Calculated properties

Task: estimate the B3LYP-D4/C-PCM result for the first intermediate in the aqueous cleavage of the Si-O bond of Si(OH)2-O in the ring Si(OH)2O(SiH2O) (a cluster model of strained SiO2) by H3PO4 (3 further explicit waters, etchant at 1 mol/L, associative path; at this point: adduct).
Answer: internuclear distance of the scissile Si–O bond to the leaving group 1.821 Å

Q: What does r2SCAN+rVV10 give for the reaction Cl* + H* → HCl(g) (recombinative desorption; both atoms leave one Ge atom) with both atoms from the first of two neighbouring top atoms that aren't dimerised (GeH-Cl and GeH-H) on otherwise H-covered Si(001)-2×1, with its top two layers of Ge (2.36 nm² surface cell)?
A: The TS distance between the H and Cl atoms that become bonded is 1.59 Å, the R(Ge-H) in the transition-state geometry, bond broken is 1.69 Å, the R(Ge-Cl) in the transition-state geometry, bond broken is 2.69 Å and the lower limit of the transition-state imaginary frequency is 694 cm⁻¹.

Task: estimate the r2SCAN+rVV10 result for SiMe3F adsorbed on bare Rh(111) (coverage 1.01 per nm², intact).
Answer: net charge of the adsorbed species by Bader partitioning -0.03 e and work function change upon adsorption -0.96 eV

Q: What does PBE0-D3(BJ) give for the gas-phase reaction BCl2(OSiH3) → BCl2 + OSiH3?
A: The R(B-O_LG) in the reactant, LG = leaving group is 1.332 Å, the sum of Wiberg-Mayer bond orders to the leaving ligand is 1.19, the reciprocal of the compliance constant of the bond that breaks is 684 N/m, the Bader fragment charge of the leaving ligand before dissociation is -0.78 e and the non-ZPE-corrected dissociation energy to fragments in their unrelaxed geometries is 622 kJ mol⁻¹.